Simulation summary

At the GFN1-xTB (tight binding) level, TaSi4C5 (space group R3m) shows an average volume per atom of 11.8 A^3/atom.
According to PET-OMAD-S (machine-learned potential), NaBiV<sub>2</sub>O<sub>7</sub> (space group C2) has a bulk modulus B<sub>0</sub> of 44 GPa.
According to DFT (PBEsol), MnFeNi<sub>2</sub> (space group Pmmm) has an average volume per atom of 10.8 A^3/atom.
At the HSE03 level, a two-dimensional (2D) nanosheet of Sb<sub>2</sub>Se<sub>3</sub> (antimony(III) selenide) (with the lattice vectors of Sb<sub>2</sub>S<sub>3</sub>) shows a calculated smallest valence-to-conduction band gap at the same k-point of 1.389 eV.
According to DFT (PBEsol), ScGaAlN3 (space group Imm2) has a D<sub>calc</sub> of 5.229 g/cm3, an average nearest-neighbor distance of 2.068 Å, an a of 3.001 Å, a b-axis lattice constant of 4.342 Å, a cell parameter along the c axis of 8.953 Å and an average distance from the Ga site to its 6 nearest neighbors of 2.136 Å.
According to DFT (PBEsol), CdSnO<sub>3</sub> (cadmium metastannate) (space group C2/m) (under biaxial strain of -3.6% in the (001) plane, other dimensions fixed) (remark: doubtful) has a direction-averaged hole mass m<sub>h</sub> (harmonic mean) of 3.362 m₀ and a strain energy per atom of 31.56 meV/atom.
At the DFT (PBE) level, Ti<sub>2</sub>NbCN<sub>2</sub> (space group Immm) shows an average DOS within approximately ±0.2 eV of the Fermi level of 0.365 states/eV per atom.
At the PET-OMat-S+D3(BJ) (machine-learned potential) level, InGa<sub>3</sub>Se<sub>3</sub>S (space group P3m1) ((0001) biaxial strain, ε = -2%) shows a lowest Γ-point phonon frequency excluding acoustic modes (imaginary reported as negative) of 19.14 cm-1.